Computed values

formula, symmetry, case, functional, result
AlIn7O12, I4_1/acd, temperature: 300, Boltzmann equation in r2SCAN, mean relative phonon linewidth at room temperature (r2SCAN) 15.6 %
Pb2GeTa4O13, P2_1, temperature: 300, Boltzmann equation in r2SCAN, "mean relative phonon linewidth at room temperature (r2SCAN) 3.3 %; proportion of κL due to wave-like phonon tunnelling at room temperature (Boltzmann equation, r2SCAN) 41.67 %"
Al2Ca3Si2Te2, R-3m, temperature: 300, Boltzmann equation in r2SCAN, "mean relative phonon linewidth at room temperature (r2SCAN) 1.0 %; proportion of κL due to wave-like phonon tunnelling at room temperature (Boltzmann equation, r2SCAN) 3.13 %"
Nb3NiBiPb3O13, Cc, temperature: 300, Boltzmann equation in r2SCAN, mean relative phonon linewidth at room temperature (r2SCAN) 7.5 %; off-diagonal share of κ_lat at room temperature with the r2SCAN meta-GGA 79 %
lithium vanadium disulfide, R3m, temperature: 300, Boltzmann equation in r2SCAN, "mean relative phonon linewidth at room temperature (r2SCAN) 1.6 %; proportion of κL due to wave-like phonon tunnelling at room temperature (Boltzmann equation, r2SCAN) 1.78 %"
Ag5Mn4Ga5CrTe15, Cm, temperature: 300, Boltzmann equation in r2SCAN, mean relative phonon linewidth at room temperature (r2SCAN) 2.6 %
WTa2EuS6, P-6, temperature: 300, Boltzmann equation in r2SCAN, "mean relative phonon linewidth at room temperature (r2SCAN) 0.3 %; proportion of κL due to wave-like phonon tunnelling at room temperature (Boltzmann equation, r2SCAN) 0.53 %"
Cu2In2Mo9Se11, C2/c, temperature: 300, Boltzmann equation in r2SCAN, mean relative phonon linewidth at room temperature (r2SCAN) 4.6 %; off-diagonal share of κ_lat at room temperature with the r2SCAN meta-GGA 51 %
barium germanate, P6_3cm, temperature: 300, Boltzmann equation in r2SCAN, "mean relative phonon linewidth at room temperature (r2SCAN) 2.5 %; proportion of κL due to wave-like phonon tunnelling at room temperature (Boltzmann equation, r2SCAN) 7.24 %"
K2MgGeO4, Pca21, temperature: 300, Boltzmann equation in r2SCAN, mean relative phonon linewidth at room temperature (r2SCAN) 9.4 %
CsB6As5, C2/m, temperature: 300, Boltzmann equation in r2SCAN, mean relative phonon linewidth at room temperature (r2SCAN) 1.0 %
Al10NiMgTl2F36, P-1, temperature: 300, Boltzmann equation in r2SCAN, "mean relative phonon linewidth at room temperature (r2SCAN) 2.1 %; proportion of κL due to wave-like phonon tunnelling at room temperature (Boltzmann equation, r2SCAN) 40.15 %"